Computed values

Formula & Symmetry & Functional & Result \\
\hline
BaScZn10 & Pmmm & r2SCAN & interband ε2 (3 eV) 18; interband ε2 (5 eV) 4.7 \\
RuMnNb2 & Fm-3m, no. 225 & r2SCAN & interband ε2 (3 eV) 21; interband ε2 (5 eV) 18 \\
YW2Si2 & I4/mmm & r2SCAN & interband ε2 (0.5 eV) 64; interband ε2 (0.75 eV) 41; interband ε2 (1 eV) 19; interband ε2 (1.25 eV) 19; interband ε2 (1.5 eV) 16; interband ε2 (2 eV) 18 \\
La8Sb3AsTe4 & R-3m, no. 166 & r²SCAN+rVV10 & interband ε2 (0.5 eV) 6.4; interband ε2 (0.75 eV) 2.3; interband ε2 (1 eV) 0.99; interband ε2 (1.25 eV) 0.60; interband ε2 (1.5 eV) 0.94; interband ε2 (2 eV) 4.5 \\
Ag2Pd5Y & I4/mmm, no. 139 & r2SCAN & interband ε2 (0.5 eV) 23; interband ε2 (0.75 eV) 40; interband ε2 (1 eV) 49; interband ε2 (1.25 eV) 29; interband ε2 (1.5 eV) 25; interband ε2 (2 eV) 21 \\
Y6Mg5Bi & Immm & r2SCAN & interband ε2 (0.5 eV) 26; interband ε2 (0.75 eV) 26; interband ε2 (1 eV) 27; interband ε2 (1.25 eV) 30; interband ε2 (1.5 eV) 29; interband ε2 (2 eV) 19 \\
Zn2Ni5B2 & Cmce, no. 64 & r2SCAN & interband ε2 (3 eV) 12; interband ε2 (5 eV) 10 \\
Mo3Ba2As3 & P-6m2, no. 187 & r2SCAN & interband ε2 (3 eV) 17; interband ε2 (5 eV) 12 \\
NiSc3 & Pnma, no. 62 & r2SCAN & interband ε2 (3 eV) 13; interband ε2 (5 eV) 4.3 \\
ZnCuLa2O6 & R-3, no. 148 & r2SCAN & interband ε2 (3 eV) 2.2; interband ε2 (5 eV) 0.80 \\
SnAlPd2 & P4/mmm, no. 123 & r2SCAN & interband ε2 (0.5 eV) 42; interband ε2 (0.75 eV) 32; interband ε2 (1 eV) 34; interband ε2 (1.25 eV) 26; interband ε2 (1.5 eV) 26; interband ε2 (2 eV) 20 \\
SrAu6Ga2 & C2/m & r2SCAN & interband ε2 (0.5 eV) 92; interband ε2 (0.75 eV) 58; interband ε2 (1 eV) 38; interband ε2 (1.25 eV) 27; interband ε2 (1.5 eV) 21; interband ε2 (2 eV) 15 \\
Ca5Sb3 & P6_3/mcm, no. 193 & r²SCAN+rVV10 & interband ε2 (3 eV) 14; interband ε2 (5 eV) 6.4 \\
AuZrMg & P6_3/mmc, no. 194 & r2SCAN & interband ε2 (0.5 eV) 62; interband ε2 (0.75 eV) 37; interband ε2 (1 eV) 18; interband ε2 (1.25 eV) 13; interband ε2 (1.5 eV) 14; interband ε2 (2 eV) 21 \\
InPt4Sr2As3 & P-4m2, no. 115 & r2SCAN & interband ε2 (3 eV) 7.3; interband ε2 (5 eV) 6.2 \\
TlZnGd & P6_3/mmc, no. 194 & r2SCAN & interband ε2 (0.5 eV) 31; interband ε2 (0.75 eV) 23; interband ε2 (1 eV) 23; interband ε2 (1.25 eV) 28; interband ε2 (1.5 eV) 25; interband ε2 (2 eV) 22 \\
AlPd5Nb & P4/mmm, no. 123 & r2SCAN & interband ε2 (0.5 eV) 24; interband ε2 (0.75 eV) 26; interband ε2 (1 eV) 31; interband ε2 (1.25 eV) 24; interband ε2 (1.5 eV) 23; interband ε2 (2 eV) 37 \\
cubic Laves phase Cr2Hf & - & r2SCAN & interband ε2 (3 eV) 18; interband ε2 (5 eV) 8.7 \\
PbAu2Rb2 & C2/c, no. 15 & r2SCAN & interband ε2 (0.5 eV) 25; interband ε2 (0.75 eV) 29; interband ε2 (1 eV) 23; interband ε2 (1.25 eV) 17; interband ε2 (1.5 eV) 13; interband ε2 (2 eV) 13 \\
Pd2Ca & P6_3/mmc, no. 194 & r2SCAN & interband ε2 (3 eV) 12; interband ε2 (5 eV) 4.6 \\
Zn7Fe & Fm-3m, no. 225 & r2SCAN & interband ε2 (3 eV) 21; interband ε2 (5 eV) 4.9 \\
Cu2PtLa8 & C2/m, no. 12 & r2SCAN & interband ε2 (0.5 eV) 88; interband ε2 (0.75 eV) 62; interband ε2 (1 eV) 49; interband ε2 (1.25 eV) 42; interband ε2 (1.5 eV) 35; interband ε2 (2 eV) 22 \\
ScCuKS3 & P2_1/m, no. 11 & r2SCAN & interband ε2 (3 eV) 3.4; interband ε2 (5 eV) 5.6 \\
AlMn3Hf2 & P6_3/mmc, no. 194 & r2SCAN & interband ε2 (3 eV) 14; interband ε2 (5 eV) 7.8 \\
In2SrBaGe2 & P-3m1, no. 164 & r2SCAN & interband ε2 (3 eV) 13; interband ε2 (5 eV) 6.3 \\
D024 Ni3Ti & - & r2SCAN & interband ε2 (0.5 eV) 15; interband ε2 (0.75 eV) 28; interband ε2 (1 eV) 35; interband ε2 (1.25 eV) 47; interband ε2 (1.5 eV) 45; interband ε2 (2 eV) 53 \\
RuCo3Y2 & R-3m, no. 166 & r2SCAN & interband ε2 (0.5 eV) 48; interband ε2 (0.75 eV) 47; interband ε2 (1 eV) 42; interband ε2 (1.25 eV) 34; interband ε2 (1.5 eV) 35; interband ε2 (2 eV) 24 \\
CuMnHf4 & P4/mmm, no. 123 & r2SCAN & interband ε2 (3 eV) 16; interband ε2 (5 eV) 9.4 \\
MgVGe & P4/nmm & r2SCAN & interband ε2 (0.5 eV) 20; interband ε2 (0.75 eV) 26; interband ε2 (1 eV) 23; interband ε2 (1.25 eV) 23; interband ε2 (1.5 eV) 21; interband ε2 (2 eV) 18 \\
Sc4Rh5Al & P4/mmm & r2SCAN & interband ε2 (3 eV) 7.2; interband ε2 (5 eV) 14 \\
Ga4ZnMg & Pmmm, no. 47 & r2SCAN & interband ε2 (0.5 eV) 112; interband ε2 (0.75 eV) 77; interband ε2 (1 eV) 70; interband ε2 (1.25 eV) 55; interband ε2 (1.5 eV) 39; interband ε2 (2 eV) 27 \\
La3As2Te & Immm, no. 71 & r²SCAN+rVV10 & interband ε2 (0.5 eV) 0.72; interband ε2 (0.75 eV) 0.35; interband ε2 (1 eV) 0.21; interband ε2 (1.25 eV) 0.15; interband ε2 (1.5 eV) 0.12; interband ε2 (2 eV) 5.0 \\